Simulation summary

| formula | symmetry | case | method | result |
|---|---|---|---|---|
| monoclinic Zn₂Cd₃MgO₆ | No. 8 | - | DFT (r2SCAN) | lattice constant a 18.32 Å; lattice constant b 3.404 Å; lattice constant c 5.313 Å |
| tetragonal Zn₂Fe | No. 139 | (110) surface plane, 7.3-Å-thick slab | DFT (LDA) | net moment 0.81 μB/atom |